[r2SCAN+rVV10] α-cristobalite SiO2(101) surface with 4.9 single silanol groups/nm², reaction O-H* + SiHMe3 → O-SiMe3* + H2 (first ligand exchange), A_cell = 1.63 nm²: final length of the Si-O bond formed in the reaction = 1.67 Å